A Ga atom (bonded to 4 O; 2.82 Å from the defect) at an O vacancy holding one H (charge -1; as H on metal; the missing O was bonded to 1 In, 1 Ga and 1 Zn; nearest metals Zn at 1.8 Å, In at 2.4 Å, Ga at 2.8 Å, In at 2.9 Å and Zn at 3.0 Å) in low-density non-crystalline InGaZnO4 (mass density 5.53 g/cm³) was studied in HSE06 on r2SCAN geometries (remark: such values missed their lab check; a learned potential made the glass; metals trap two of the electrons, and in HSE06 such forms are almost never as stable as charge +1; includes a lasting rearrangement of the glass), where its nuclear quadrupole coupling constant C_Q of ⁷¹Ga equals 25.4 MHz.